Simulation summary

titanium hafnium tantalum selenide (TiHfTaSe6) (space group P3m1) / hybrid DFT (HSE06) / calculated band gap 0.00 eV